According to HSE06, imiterite (Ag2HgS2) in P21/c has a computed band-gap energy of 1.44 eV.
At the r2SCAN level, O6PbSnTi2 in P4mm, no. 99 shows a magnetic moment per atom of 0.00 Bohr magnetons per atom.
According to r2SCAN, Ir2NbO24Sr7Ti6 in P1, no. 1 has a computed band-gap energy of 0.82 eV.
At the r2SCAN level, ordered TiSn0.5Si1.5 in C222_1, no. 20 shows a ΔEf of -0.33 eV atom⁻¹.
According to r2SCAN, the (010) surface of Mg11NiY in C2/m, no. 12 (NM calculation) has a workfunction of 3.40 eV.
According to r2SCAN, V3GaC2 in P63/mmc has a ΔEf of -0.60 eV atom⁻¹.
At the r2SCAN level, the (10-10) surface of O7Tl4V2 in P-3m1, no. 164 shows a surface energy σ of 0.28 J/m².
According to G₀W₀@r2SCAN, TiGeO4 in Cmmm has an offset of the lowest direct bandgap above the fundamental bandgap in one-shot GW before excitonic corrections of 0.00 eV.
At the r2SCAN level, LuMn6Ge6 in P6/mmm shows a magnetic moment per atom of 0.00 Bohr magnetons per atom.
At the r2SCAN level, the (211) surface of DyFe4Al8 in I4/mmm shows a surface energy σ of 1.90 J/m².
According to r2SCANh, LaLu15O16Se8 in Cm, no. 8 has a ΔEf of -3.38 eV atom⁻¹.
According to r2SCAN+U+rVV10, O9V4Zn2 in P-1, no. 2 has a calculated density of 5.30 g/cc and an E_hull (compound itself excluded from the hull) of 51 meV/atom.
According to r2SCAN, CuAlSnS4 in Imma has a calculated density of 4.22 g/cc, an E_hull (compound itself excluded from the hull) of -3 meV/atom and a cohesive energy of 3.98 eV atom⁻¹. When CuAlSnS4 (spinel, Fd-3m) is measured, the density is 4.171 g/cm³ (X-ray density).
At the HSE06 level, As2Se2Te in P2_1/c, no. 14 shows a computed minimum direct energy gap of 2.08 eV and a computed Eg (with SOC) of 1.85 eV. As measured, As2Se2Te (amorphous) has an optical gap of 1.0 eV (298 K, photon energy where absorption coefficient is about 8 cm-1, optical transmission).
According to the study of a defect in DD-RSH-CAM (with r2SCAN's lattice and size correction), Zn on Ga's site in Ga2Al4O8(O2) in Pnnm has a DD-RSH-CAM donor ionization energy of 6.29 eV, a defect acceptor level above the VBM (DD-RSH-CAM) of 3.38 eV and a min(ET − EV, EC − ET) for the deepest defect level in DD-RSH-CAM of 3.38 eV.
At the r2SCAN+rVV10 level, AgSnSe2 in R-3m shows a mean atomic volume of 22.7 Å3/atom.
According to the study of adsorption in HSE06 (starting from r2SCAN's structures), the (211) surface of cubic LaAlO3 in Pm-3m has a HSE06 adsorption energy of F of 0.33 eV.
At the r2SCAN level, O3-NaRhO2 in R-3m shows a shear modulus of elasticity of 76 GPa and a modulus of elasticity in tension of 192 GPa.
At the r2SCAN level, RbYS2 in R-3m shows a ΔEf of -2.16 eV atom⁻¹.
According to PBEsol, the (21-31) surface of Cu4Hf3Si2 in P-62m, no. 189 has a surface energy σ of 2.32 J/m².
At the r2SCAN+rVV10 level, PtSeSn in P2_13, no. 198 shows a calculated density of 10.47 g/cc, an E_hull (compound itself excluded from the hull) of 8 meV/atom and a cohesive energy of 4.74 eV atom⁻¹.
According to r2SCAN+U, Ruddlesden-Popper Sr3Fe2O6 in I4/mmm has a calculated density of 5.14 g/cc and an E_hull (compound itself excluded from the hull) of -19 meV/atom.
According to HSE06, Ca2Si2As3P in C2 has a magnetic moment per atom of 0.00 Bohr magnetons per atom.
According to r2SCAN+U, the (010) surface of CaMnGe2O6 in C2/c has a surface energy σ of 0.87 J/m².
At the r2SCAN+rVV10 level, Ag7Sn in P-6m2, no. 187 shows a mean atomic volume of 17.6 Å3/atom.
According to r2SCAN, the (111) surface of Ga2Hf3Ta in Fmm2, no. 42 has a surface energy σ of 2.10 J/m².
At the r2SCAN+rVV10 level, K2Te2Zn in Ibam, no. 72 shows a ΔEf of -1.03 eV atom⁻¹.
According to PBEsol, Ba7ScW8O32 in P1 has a shear modulus of elasticity of 25 GPa and a modulus of elasticity in tension of 65 GPa.
According to r2SCANh, AgCu7Ga8O16 in C2/m, no. 12 has a mean atomic volume of 10.9 Å3/atom.
According to PBEsol, MnP-type GePt in Pnma, no. 62 has a shear modulus of elasticity of 62 GPa and a modulus of elasticity in tension of 166 GPa.
According to r2SCAN, Au4Ge2HgS7 in Cc, no. 9 has a mean atomic volume of 23.2 Å3/atom.
At the r2SCAN level, the (101) surface of Na2Se4SnZn in I-4, no. 82 shows a surface energy σ of 0.34 J/m².